{"compound": "P_In near the HfO₂/In-terminated InP(001) interface", "system": "3.6 Å into the InP from interface 1, the upper cation-terminated (001) face of InP against HfO2, at a site bonded to 4 P", "method": "r2SCAN", "remark": "one site in one model; shallow levels aren't counted; includes a wider rearrangement of the stack; its depth differs with its charge", "stable defect charge at EF − EV = 0, with EV that of InP [e]": 2, "stable defect charge state at EF = EC of InP [e]": 0.00}